PBEsol run on Be2Zn2STe3 (P-4m2) finished: frequency of the lowest Γ-point optical mode (negative values denote imaginary frequencies) = 50.02 1/cm
PET-OMAD-S (machine-learned potential) run on Mg2CuAlSe4 (I-42m), -1.5% biaxial strain parallel to (100) finished: frequency of the lowest Γ-point optical mode (negative values denote imaginary frequencies) = 60.87 1/cm
LDA run on HfAuCl6 (P-1) finished: frequency of the lowest Γ-point optical mode (negative values denote imaginary frequencies) = 56.42 1/cm
r2SCAN run on TiNbMoPt (F-43m) finished: frequency of the lowest Γ-point optical mode (negative values denote imaginary frequencies) = 148.6 1/cm
MEAM (force field) run on L12 TiPd3 (Pm-3m), +2% biaxial strain in the (001) plane finished: frequency of the lowest Γ-point optical mode (negative values denote imaginary frequencies) = 118.6 1/cm
PBEsol run on In2AlN3 (P-3m1), +1.6% biaxial strain parallel to (0001) finished: frequency of the lowest Γ-point optical mode (negative values denote imaginary frequencies) = 110.2 1/cm, directionally averaged lattice thermal conductivity κL at 300 K = 5.193 W/m-K, κ_lat ⊥ c at 300 K = 4.822 W/m-K, c-axis lattice thermal conductivity at 300 K = 5.935 W/m-K, direction-averaged lattice contribution to the thermal conductivity at 300 K with every element isotopically pure = 5.195 W/m-K
r²SCAN+D4 run on Al2S2BrI (Pmm2) finished: frequency of the lowest Γ-point optical mode (negative values denote imaginary frequencies) = 67.22 1/cm, average high-frequency dielectric constant = 4.641, polarization-averaged long-wavelength refractive index = 2.154
PBEsol run on GeSi5C5Sn (P3m1) finished: frequency of the lowest Γ-point optical mode (negative values denote imaginary frequencies) = 64.53 1/cm
CHGNet 0.3.0+D3(BJ) (machine-learned potential) run on β-As2Te3 (R-3m), -1.5% [0001] uniaxial strain finished: frequency of the lowest Γ-point optical mode (negative values denote imaginary frequencies) = 28.51 1/cm
PBEsol run on PdPt3S4 (C2/m) finished: frequency of the lowest Γ-point optical mode (negative values denote imaginary frequencies) = -95.71 1/cm
PET-MAD-S 1.6 (machine-learned potential) run on CuNb2Sb3 (P-4m2) finished: frequency of the lowest Γ-point optical mode (negative values denote imaginary frequencies) = 88.11 1/cm
MACE-MPA-0 (machine-learned potential) run on Cu2ZnGeTe4 (I-4) finished: frequency of the lowest Γ-point optical mode (negative values denote imaginary frequencies) = 53.85 1/cm
PBEsol run on NiCo2Ge2 (P3m1) finished: frequency of the lowest Γ-point optical mode (negative values denote imaginary frequencies) = 96.81 1/cm, phonon-limited in-plane resistivity ρab at 300 K = 13.95 micro-ohm cm, c-axis resistivity due to electron-phonon scattering at 300 K = 30.70 micro-ohm cm, electron-phonon coupling parameter = 0.234, electron mean free path (EMFP) at 300 K = 6.950 nm
PBEsol run on CdIn4P4Se (R3m) finished: frequency of the lowest Γ-point optical mode (negative values denote imaginary frequencies) = 31.57 1/cm
PBEsol run on InAl2N3 (P-3m1), +2% [1-100] uniaxial strain finished: frequency of the lowest Γ-point optical mode (negative values denote imaginary frequencies) = 150.6 1/cm, directionally averaged lattice thermal conductivity κL at 300 K = 12.17 W/m-K, κ_lat ⊥ c at 300 K = 12.86 W/m-K, c-axis lattice thermal conductivity at 300 K = 10.78 W/m-K, direction-averaged lattice contribution to the thermal conductivity at 300 K with every element isotopically pure = 12.18 W/m-K
r2SCAN run on SrCa2Tl2As4 (C2/m) finished: frequency of the lowest Γ-point optical mode (negative values denote imaginary frequencies) = 42.10 1/cm
HSE06 run on AlPO4 (P21), ε_biax = +2.4% in the (001) plane, all other strains zero finished: frequency of the lowest Γ-point optical mode (negative values denote imaginary frequencies) = -27.58 1/cm
r2SCAN run on AlB5N6 (P3m1), +0.75% biaxial strain parallel to (0001) finished: frequency of the lowest Γ-point optical mode (negative values denote imaginary frequencies) = 164.2 1/cm, directionally averaged lattice thermal conductivity κL at 300 K = 185.8 W/m-K, κ_lat ⊥ c at 300 K = 237.2 W/m-K, direction-averaged lattice contribution to the thermal conductivity at 300 K with every element isotopically pure = 229.5 W/m-K
HSE06 run on SrPbCu2As2 (P-3m1) finished: frequency of the lowest Γ-point optical mode (negative values denote imaginary frequencies) = 48.01 1/cm
HSE06 run on L12 Pt3In (Pm-3m) finished: frequency of the lowest Γ-point optical mode (negative values denote imaginary frequencies) = 105.2 1/cm
PBEsol run on CsZnAs (C2/m) finished: frequency of the lowest Γ-point optical mode (negative values denote imaginary frequencies) = 33.41 1/cm
r2SCAN run on LaGaOSe2 (Aem2) finished: frequency of the lowest Γ-point optical mode (negative values denote imaginary frequencies) = -117.3 1/cm
HSE06 run on CdSnSTe (Pmm2) finished: frequency of the lowest Γ-point optical mode (negative values denote imaginary frequencies) = -58.27 1/cm
PBEsol run on In3AlSe6 (R3) finished: frequency of the lowest Γ-point optical mode (negative values denote imaginary frequencies) = 50.38 1/cm
r2SCAN run on MgTiTeO6 (P312) finished: frequency of the lowest Γ-point optical mode (negative values denote imaginary frequencies) = 89.88 1/cm, average high-frequency dielectric constant = 4.197, polarization-averaged long-wavelength refractive index = 2.049, birefringence n∥ − n⊥ relative to the optic axis = -0.369
PBEsol run on Hg3Se2Te (Imm2) finished: frequency of the lowest Γ-point optical mode (negative values denote imaginary frequencies) = 20.12 1/cm
r2SCAN run on BaCaZn2Sn2 (P-3m1) finished: frequency of the lowest Γ-point optical mode (negative values denote imaginary frequencies) = 42.62 1/cm
HSE06 run on In2AlP2As (Cm), under 1.5 GPa pressure finished: frequency of the lowest Γ-point optical mode (negative values denote imaginary frequencies) = 46.91 1/cm
r2SCAN run on K4H2ClBr (P2/m) finished: frequency of the lowest Γ-point optical mode (negative values denote imaginary frequencies) = 56.52 1/cm
PET-OMat-S (machine-learned potential) run on LuCuSi (P63mc), ε_biax = +3% in the (0001) plane, all other strains zero finished: frequency of the lowest Γ-point optical mode (negative values denote imaginary frequencies) = 88.47 1/cm
PBEsol run on Cd3Zn3SeTe5 (P3m1), at 1 GPa finished: frequency of the lowest Γ-point optical mode (negative values denote imaginary frequencies) = 19.07 1/cm
PBEsol run on Y2ZnPt3 (R-3m) finished: frequency of the lowest Γ-point optical mode (negative values denote imaginary frequencies) = 45.97 1/cm